Simulation summary

According to LDA on r²SCAN+rVV10 geometries, a free-standing (001) slab of tetragonal (P42/nmc) HfO2 with 6 cation layers (top and bottom surfaces each with 1 NH3 added per 25 Å², Miller indices of the 3.6 × 3.6 × 5.2 Å cell) (remark: not checked against measurements) has a ΔE_bulk of the parent phase relative to the m-phase (P21/c) of 114.6 meV per cation. According to LDA on r²SCAN+rVV10 geometries, an isolated slab with 8 metal-atom layers built from bulk ferroelectric Pca21 ZrO2 in the (011) orientation (polar c axis, 1 × (3 O → 2 N) per 38 Å² cell on each surface) (remark: not checked against measurements) has a ΔE_bulk of the parent phase relative to the m-phase (P21/c) of 40.1 meV per cation.